Computed values

* Mg diffusion along the coincidence interface of Mo(001) with TiN(001), commensurate 8:9 interface supercell, rotated 45°, TiN strained -0.7%/-0.7%: r²SCAN (remark: this method missed its lab check; an idealized interface) excess energy of Mg on a substitutional site over the most favorable Mg configuration there 0.00 eV, substitutional magnesium–molybdenum vacancy pair energy relative to the most stable magnesium state there 0.49 eV, Mg interstitial(cy) energy relative to the Mg ground-state configuration there 1.87 eV
* Mg diffusion along the coincidence interface of Cu(111) with O-terminated α-quartz SiO2(0001), matched at 4:1 surface cells, rotated by 0°, SiO2 strained by 2.8% and 2.8%: RPBE (remark: the same calculation in r2SCAN missed its lab check; an idealized interface; the defect probably lies lower away from the interface) excess energy of Mg on a substitutional site over the most favorable Mg configuration there 1.05 eV
* Mg diffusion along the Cu Σ5(001) twist GB (fcc): RPBE (remark: the same calculation in r2SCAN missed its lab check) excess energy of Mg on a substitutional site over the most favorable Mg configuration there 0.00 eV, substitutional magnesium–copper vacancy pair energy relative to the most stable magnesium state there 0.20 eV, Mg interstitial(cy) energy relative to the Mg ground-state configuration there 0.48 eV